Computed values

r2SCAN predicts that Ni6Cu3Ga2Si [No. 71] has a crystallographic density Dx of 8.84 g/cm³, a signed distance to the hull of all other phases (positive above) of 9 meV/atom, a cohesive energy of 4.46 eV/atom and a DOS(EF) of 0.33 per eV per atom. r2SCAN+rVV10 predicts that Cs2PrTe2I [No. 164] has a crystallographic density Dx of 4.82 g/cm³ and a signed distance to the hull of all other phases (positive above) of 38 meV/atom.